[r2SCAN+rVV10] CrSiS3 in R-3, no. 148: formation energy = -0.84 eV per atom
[hybrid DFT (HSE06)] MgInF5 in C2/c: computed band gap = 6.93 eV
[DFT (r2SCAN)] LiSmS2 in R-3m, no. 166: volume = 21.5 Å³ per atom
[r2SCAN+rVV10] PbIBr in Pnma: density = 6.81 g/cm³, energy above competing phases = -2 meV/atom, cohesive energy = 2.91 eV/atom